DFT-PBEsol run on Al3NPAs(010) slab (space group Imm2, no. 44), 5.5 Å film finished: γ_surf = 1.0 J/m^2
PBEsol+D3 run on InN(11-20) slab, 9.0 Å film finished: γ_surf = 1.6 J/m^2
DFT (LDA) run on CdZnSe2 (space group Cm), (010) surface, 6.2 Å film (remark: doubtful: it includes the strain energy of another functional's geometry) finished: γ_surf = 0.5 J/m^2
RPBE run on InGaN2(11-20) slab (space group P3m1, no. 156), 6.7 Å film (remark: doubtful: it includes the strain energy of another functional's geometry) finished: γ_surf = 1.1 J/m^2